| compound | case | method | remark | result |
|---|---|---|---|---|
| clean (110) surface of molybdenum | O atom (bonded to C; one of 3 alike) of intact adsorbed Cr(CO)6, surface coverage 0.89 nm⁻² | r²SCAN ΔSCF on r²SCAN+rVV10 geometries | its lab check passed, but had no case like this; a charge-transfer final state, so the main line may lie higher | BE(O 1s) relative to the Fermi edge with single-line experimental calibration 532.77 eV |
| amorphous In-Ga-Zn oxide (In:Ga:Zn = 1:1:4) | O atom (of a hydroxyl; neighbours Zn at 1.97 Å (which has 5 O), Zn at 2.07 Å (5 O), Zn at 2.09 Å (5 O); H at 0.970 Å; 0.97 Å from the defect) at interstitial H (charge +1; as a hydroxyl; nearest metals Zn at 2.4 Å, Zn at 2.4 Å, Zn at 2.5 Å, Zn at 2.7 Å and In at 2.7 Å) | HSE06 on r²SCAN geometries | such values missed their lab check; a learned potential made the glass | ¹⁷O C_Q -6.14 MHz; electric-field-gradient (EFG) asymmetry η 0.46 |
| the aqueous cleavage of the Si-O bond of Si(OH)F2-OSiH3 (a cluster model of SiO2) by OH⁻ | 1 further explicit water, etchant at 1 mol/L, associative path | PBE0-D3(BJ)/SMD//B3LYP-D4 | this method missed its lab check; the change with temperature is unreliable; with so few waters the barrier may be far off | log10 of the per-bond transition state theory rate in s⁻¹ at 80 °C in 1 M etchant 3.8 |
| AlN (aluminum nitride) | hafnium on the aluminum site next to silicon on the aluminum site, charge +1, spin 1/2, about C1 symmetry, nucleus: Si with 4 N at 1.73 to 1.78 Å, part of the defect, 3.25 Å from the atom with the most spin | r²SCAN on HSE06 geometries | sensitive to the k-mesh; the isotropic part lacks core polarization | isotropic HFCC of ²⁹Si -87.1 MHz; anisotropic ²⁹Si hyperfine constant b (A∥ = a + 2b) -3.10 MHz |
| amorphous In-Ga-Zn oxide (In:Ga:Zn = 1:2:1) | O atom (neighbours Ga at 1.87 Å (which has 4 O), Zn at 2.08 Å (4 O), In at 2.18 Å (6 O), In at 2.40 Å (6 O); 2.6 Å from the defect) at an O vacancy (charge +2; the missing O was bonded to 1 In and 2 Ga; nearest metals In at 2.4 Å, Ga at 2.4 Å, Zn at 2.7 Å, Zn at 2.8 Å and Zn at 3.0 Å), 1 eV broadening, energy scale calibrated to ZnO's measured peak | r²SCAN with a full core hole | not checked against measurements; a learned potential made the glass | oxygen K-edge photoabsorption cross section at peak 1 of 2 1.21 Mb; X-ray absorption cross-section σ at the 2nd of 2 O K-edge peaks 0.93 Mb |
| clean InAs(001)-β2(2×4) | reaction Al(CH3)3(g) → Al(CH3)2* + CH3* (dissociative adsorption) at the two atoms of one dimer (bare As and bare As), top-dimer site, 2.96 nm² simulation cell | RPBE//r²SCAN+rVV10 | not checked against measurements | ΔE<sub>ads</sub> before reaction (negative if bound) 0.04 eV; reaction energy from separated reactants to product 0.66 eV; E<sub>rxn</sub> at the most stable site found (product vs. separated reactants) 0.23 eV |
| indium gallium oxide (amorphous, 1 In per 5 Ga) | O atom (bonded to 3 Ga; 2.86 Å from the defect) at an O vacancy holding one H (charge +1; as H on metal; the missing O was bonded to 3 Ga; nearest metals Ga at 1.8 Å, Ga at 1.9 Å, Ga at 2.2 Å, Ga at 3.6 Å and Ga at 3.8 Å) | HSE06 on r²SCAN geometries | such values missed their lab check; a learned potential made the glass | ¹⁷O C_Q 6.07 MHz |
| Pt(MeCp)Me3 adsorbed on bare GaN(10-10) | coverage 1.01 per nm², reacted: split into PtC8H13 (on Ga and N) and CH3 (on Ga), 4 Pt-C bonds opened | rev-vdW-DF2//r²SCAN+rVV10 | not checked against measurements; other products may be lower | energy change on reactive adsorption of the gas-phase molecule (negative if exothermic) -2.33 eV |
| polar orthorhombic (Pca21) Hf<sub>0.5</sub>Zr<sub>0.5</sub>O<sub>2</sub> with Ge on 6.25% of the cation sites and Ce on 6.25% of the cation sites | σ = 0, Hf<sub>14</sub>Zr<sub>14</sub>Ge<sub>2</sub>Ce<sub>2</sub>O<sub>64</sub> SQS (one configuration), monodomain, direction 1 = longest axis, direction 3 = +P defined from the fluorite structure | r²SCAN+rVV10 | not checked against measurements | thin-film piezoelectric coefficient d33,f along c, substrate-clamped -5.19 pm/V |
| ZnSe (zinc selenide) | palladium at an interstitial site, chemical potentials referenced to the elemental phases | r²SCAN with HSE06 band edges | a lower state may be missing; not checked against measurements | E<sub>form</sub> (E<sub>F</sub> at midgap) 1.58 eV; most stable charge state with the Fermi level at midgap 0.00 e |
| initially bare α-Al2O3(1-102), after adsorbing 0.8 HF per nm² | 1.22 nm² cell | r²SCAN+rVV10 | - | Bader charge state (average net charge) of newly added H attached to 1 O 0.66 e; d_H-O (avg.), added H bound to 1 O 0.987 Å |
| a-In–Ga–Zn–O with cation ratio In:Ga:Zn = 2:3:1 | O atom (bonded to 2 In and 1 Ga; 2.55 Å from the defect) at interstitial H (charge -1; as H on metal; nearest metals Ga at 1.9 Å, Ga at 2.0 Å, In at 2.0 Å, Zn at 2.6 Å and In at 3.3 Å) | r2SCAN | such values missed their lab check; a learned potential made the glass; usually not the lowest form at this charge | ¹⁷O C_Q 3.85 MHz; electric-field-gradient (EFG) asymmetry η 0.69 |
| zinc blende AlN doped with 16.7% Y on the cation sites | zero pressure, one Al<sub>40</sub>Y<sub>8</sub>N<sub>48</sub> SQS | r²SCAN+rVV10 | not checked against measurements | ΔE vs. wurtzite (B4) 42.9 meV per formula unit |
| ZnO(0001) (wurtzite, hydroxylated, 5.6 bridging OH/nm²) | surface Zn atom (bonded to 3 O, and to C of the adsorbate; 1.1 Å below the adsorbate-free surface's top heavy atom) beside intact adsorbed CO, surface coverage 0.92 nm⁻² | HSE06 ΔSCF on r²SCAN+rVV10 geometries | the slab has an unscreened polarization field; the slab's own field lowers the top's lines by roughly 0.2 eV against the substrate's; its calibration, in a metal, may not carry over; a bond of the surface opens | Zn 2p3/2 binding energy (referenced to the vacuum level of the adsorbate-free surface, calibrated to one measured line) 1024.15 eV |
| C on O's site with added H near the interface of amorphous HfO2 on amorphous InGa3Zn2O8 | 1.9 Å into the amorphous InGa3Zn2O8 from interface 1 | HSE06 | one site in one model; includes a wider rearrangement of the stack; an unsure charge correction; the passivant doesn't stay bonded at the defect; its depth differs with its charge; not checked against measurements | E<sub>b</sub> (positive if bound) vs. interstitial H 4.9 Å into amorphous InGa<sub>3</sub>Zn<sub>2</sub>O<sub>8</sub>, E<sub>F</sub> at the conduction band minimum of amorphous InGa<sub>3</sub>Zn<sub>2</sub>O<sub>8</sub> -0.39 eV |
| elementary step Ru(CO)<sub>4</sub>* → Ru(CO)<sub>3</sub>* + CO* on Ru(0001) in the presence of 7.9 preadsorbed CO per nm² | periodic surface cell of 1.02 square nanometres | RPBE//rev-vdW-DF2 | only an estimate, as no saddle converged; the clean surface's value is doubtful | difference in gas-referenced transition-state energy between the covered and clean surfaces (covered − clean) 2.21 eV |